## (1 0 1)-oriented AgVZr surface in P4/nmm, 11.8 Å thick
r²SCAN results
density of states within about 0.2 eV of the Fermi level: 0.964 states/eV per atom

## α-PbO2 in Pbcn, In substituting for Pb, 1 in 8
MACE-MPA-0 (machine-learned potential) results
substitution energy: -0.76 eV

## ordered Sn$_{0.5}$Ge$_{0.25}$Si$_{0.25}$O$_2$ in P2/m, neutral Si$_{\mathrm{Sn}}$, 48-atom simulation cell
SOGGA11 results
calculated widest gap near the Fermi level: 1.933 eV
calculated gap between filled and empty levels: 1.933 eV

## (0 0 1)-oriented Ag$_2$Mg$_4$Sr surface in P4$_2$/mnm, 6.8 Å thick
HSE12s results
work function: 3.31 eV

## (0 1 0)-oriented Pt$_2$La$_3$Ge$_4$ surface in C2/m, 6.5 Å thick
r2SCAN+D3(BJ)-ATM results
work function: 3.72 eV

## ordered Ge$_2$Sn$_{1.5}$Si$_{1.5}$C$_3$ in Cm
PET-MAD-S 1.6 (machine-learned potential) results
volume: 15.1 Å³ per atom

## NiCuIn4, (101) film, about 7 Å thick ({111} on the underlying cubic axes), with Au for the outermost In
GGA-PBEsol results
work function: 4.91 eV

## BaMgIn3 in I-4m2, (100) surface, 4.8 Å film
mTASK results
calculated band gap: 0.00 eV

## (0 0 1)-oriented Zn$_4$Ni$_2$Y surface in P4$_2$/mnm, 8.0 Å thick
r²SCAN results
work function: 4.24 eV

## (11-20)-oriented PdIrRu surface in P3m1, 5.4 Å thick
HSE results
work function: 4.95 eV

## open-framework silicon (Si24), Mo$_{\mathrm{Si}}$ (site 3 of 3), site fraction 1/36
r²SCAN results
net spin moment of the cell: 2 μB
largest spin moment on one atom: 1.415 μB

## (0 0 1)-oriented TiNi martensite surface, 9.3 Å thick
r2SCAN+rVV10 results
work function: 4.08 eV

## ZnCu$_2$Pd$_9$ in P4/mmm, Al$_{\mathrm{Zn}}$, site fraction 1/4
r²SCAN results
lattice constant a: 3.852 Å
lattice constant c: 11.53 Å
mean distance from the doped site to its 12 nearest neighbours: 2.721 Å
change in volume per atom: 0.024 %

## K4InBr4Cl in I4/m
SCAN+rVV10 results
mean electron effective mass: 0.74 electron masses

## langasite-type Ca$_3$Al$_3$Si$_2$TaO$_{14}$, Cd$_{\mathrm{Al}}$, site fraction 1/9
BEEF-vdW results
remark: doubtful: the cell isn't fully relaxed
substitution energy: 7.42 eV

## Ag$_3$Pt$_2$ in P2/m, neutral V$_{\mathrm{Ag}}$ (site 3 of 3), 30-atom simulation cell
r²SCAN results
density of states within about 0.4 eV of the Fermi level: 0.461 states/eV per atom

## chalcopyrite-type BeSiP$_2$, N$_{\mathrm{P}}$, site fraction 1/32
optPBE-vdW results
calculated widest gap near the Fermi level: 1.285 eV
calculated gap between filled and empty levels: 1.285 eV

## BiAu$_3$Mg$_4$ in R-3m, neutral B$_{\mathrm{i}}$, 32-atom simulation cell
GGA-PBEsol results
density of states within about 0.4 eV of the Fermi level: 0.284 states/eV per atom

## (0 1 0)-oriented PdV$_5$ surface in C2/m, 9.1 Å thick
SevenNet-0 (machine-learned potential) results
surface energy: 2.65 J/m²

## D03 trimanganese silicide, neutral V$_{\mathrm{Si}}$, 32-atom simulation cell
LAK results
density of states within about 0.4 eV of the Fermi level: 0.597 states/eV per atom
spin polarisation near the Fermi level: 36.30 %
net spin moment of the cell: 52.15 μB
largest spin moment on one atom: 3.191 μB

## Ag1 O3 Se1 in P2$_1$/m, #11, 2D sheet, 2L
HSE06+D3(BJ) results
density of states within about 0.2 eV of the Fermi level: 0.319 states/eV per atom

## IrMo$_2$ReTa$_4$ in Pmmm
PET-OMAD-S (machine-learned potential) results
remark: doubtful: the cell and its end members may not have kept one structure
energy of mixing from Ta4Mo3Ir and Ta4Re3Ir in the Pmmm structure: -32.25 meV/atom

## (11-20)-oriented GaAcF$_6$ surface in R-3m, 7.1 Å thick
r2SCAN+D4 results
surface energy: 0.49 J/m²

## (0 1 0)-oriented CuBaSbSe$_3$ surface in P2$_1$/m, 6.2 Å thick
HSE results
mean distance to the nearest neighbour: 2.592 Å
distance between the film's outermost nuclei: 4.636 Å
shortest distance between two atoms: 2.351 Å

## Cs2K2HgSb2 in R-3m, (11-20) surface, 6.1 Å film
r²SCAN results
ionization potential: 2.34 eV

## CdSrAsI in R-3m, isolated sheet, 1 monolayer
HSE06+D3 results
ionization potential: 5.92 eV

## (1 1 0)-oriented AuPd$_5$Mg$_4$ surface in P4/mmm, 4.5 Å thick
GGA-PBEsol results
work function: 4.22 eV

## Hg2SnSiP4 in Ama2
PET-MAD-S 1.6 (machine-learned potential) results
formation energy: -0.03 eV per atom

## Ir$_2$SrO$_6$ in P-31m, Fe$_{\mathrm{Ir}}$, site fraction 1/6
r²SCAN results
remark: doubtful: two programs disagree under PBEsol
net spin moment of the cell: 5.01 μB

## (0001)-oriented Zr$_3$N$_2$ surface in R-3c, 5.2 Å thick
optB88-vdW results
work function: 4.21 eV

## (0001)-oriented NiGeO$_3$ surface in R-3, 13.6 Å thick
GGA-PBEsol results
electron affinity: 4.62 eV

## Rh$_3$La$_2$MgGe$_4$ in P-4m2
vdW-DF2 results
density of states within about 0.4 eV of the Fermi level: 0.641 states/eV per atom